| crystal | space group | system | functional | remark | E_surf [J m-2] |
|---|---|---|---|---|---|
| Pd3Te2 | Cmcm, orthorhombic | (110) face, slab thickness = 7.4 Å | DFT (LDA) | doubtful: it includes the strain energy of another functional's geometry | 0.97 |
| In2Co | I4/mcm, tetragonal | (101) face, slab thickness = 8.4 Å | DFT (r2SCAN) | doubtful: it includes the strain energy of another functional's geometry | 0.87 |